| Formula | Space group | Case | Theory | Result |
|---|---|---|---|---|
| BaB4Se7 | Pmn21 | - | r2SCAN | rms displacement along one axis at 0 K (Ba) 0.043 Å; rms displacement along one axis at 0 K (B) 0.059 Å; rms displacement along one axis at 0 K (Se) 0.040 Å |
| A15 Ta3Sn | - | - | r2SCAN | mean on site force constant (Ta) 162 N/m; mean on site force constant (Sn) 190 N/m |
| PtSnSe4 | C2/m | - | r2SCAN and r2SCAN+rVV10 | static dielectric constant 16 |
| MgCdSi2P4 | I-4 | negative charge carriers (e⁻) | HSE06 with spin–orbit coupling | Seebeck coefficient at 600 K (doping 1e+18 per cm³) -468 μV/K; Seebeck coefficient at 600 K (doping 1e+19 per cm³) -275 μV/K; Seebeck coefficient at 600 K (doping 1e+20 per cm³) -126 μV/K |
| SrCuSn2 | Cmcm | - | PBEsol with spin–orbit coupling | superconducting temperature at other mu star (0.10) 1.0 K; superconducting temperature at other mu star (0.16) 0.32 K |
| ScOBr | Pmmn | at 300 K | r2SCAN+rVV10 | median free path (heat carriers) 7.9 nm; median speed (heat carriers) 3.1 km/s; median lifetime (heat carriers) 2.9 ps |
| Sr2Ca2In2N | I41/amd | - | r2SCAN | plasma energy 2.3 eV; root mean square Fermi speed 0.45 ×10⁶ m/s; states of both spins at Fermi level 0.28 per eV per atom; electron phonon coupling lambda 0.24; transport electron phonon coupling 0.26; phonon energy below which half of the transport coupling lies 9.1 meV |
| Cs3CoBr5 | I4/mcm | - | r2SCAN+U+rVV10 | vibrational free energy (50 K) 13 meV/atom; vibrational free energy (100 K) 2 meV/atom; vibrational free energy (200 K) -35 meV/atom; vibrational free energy (298 K) -84 meV/atom; vibrational free energy (600 K) -278 meV/atom; vibrational free energy (1000 K) -596 meV/atom |